Task: estimate the PBEsol result for Ba2CaWO6 in I4/m (-1.2% biaxial strain in the (110) plane).
Answer: lowest optical phonon at the zone centre (negative if imaginary) -32.08 cm⁻¹, mean electronic relative permittivity 4.606 and long-wavelength refractive index (mean over directions) 2.146